Simulation summary

In<sub>3</sub>GaAs<sub>2</sub>Sb<sub>2</sub> [C2/m], (100) facet, 6.7-Å-thick slab by GGA-PBEsol -> mean nearest-neighbour distance 2.743 Å, distance between the top and bottom atomic planes of the slab 5.496 Å, shortest interatomic distance 2.686 Å
EuCrO3 [Pnma], (100) surface, 8.1 Å film by GGA-PBEsol (remark: not the ground state) -> mean nearest-neighbour distance 1.970 Å, distance between the top and bottom atomic planes of the slab 7.257 Å, shortest interatomic distance 1.768 Å
BaPtBi<sub>3</sub> [Pmn2<sub>1</sub>], (010) facet, 13.1-Å-thick slab by r²SCAN -> mean nearest-neighbour distance 2.894 Å, distance between the top and bottom atomic planes of the slab 11.52 Å, shortest interatomic distance 2.732 Å
Ti<sub>6</sub>Al<sub>2</sub>C [Fm-3m], (111) facet, 14.1-Å-thick slab by GGA-PBEsol -> mean nearest-neighbour distance 2.246 Å, distance between the top and bottom atomic planes of the slab 11.93 Å, shortest interatomic distance 2.039 Å
HgGeS [P3m1], (11-20) surface, 10.7 Å film by r²SCAN -> mean nearest-neighbour distance 2.516 Å, distance between the top and bottom atomic planes of the slab 9.022 Å, shortest interatomic distance 2.269 Å
Mg<sub>2</sub>CuAl, (0001) thin film, approximately 13 Å thick, indexed in the ordered unit cell, with Cd on the outermost Mg sites by GGA-PBEsol -> mean nearest-neighbour distance 2.643 Å, vertical height h between the lowest and highest atoms 11.11 Å, nearest-neighbor distance between a substituted site and the rest of the film 2.785 Å
Pd<sub>8</sub>ZnIn<sub>2</sub>, (110) thin film, approximately 12 Å thick, indexed in the ordered unit cell, with Hg on the outermost In sites by GGA-PBEsol -> mean nearest-neighbour distance 2.658 Å, vertical height h between the lowest and highest atoms 10.87 Å, nearest-neighbor distance between a substituted site and the rest of the film 2.739 Å
AgCu<sub>4</sub>Al<sub>2</sub> [I4/mmm], (100) facet, 7.5-Å-thick slab by r²SCAN -> mean nearest-neighbour distance 2.495 Å, distance between the top and bottom atomic planes of the slab 5.971 Å, shortest interatomic distance 2.425 Å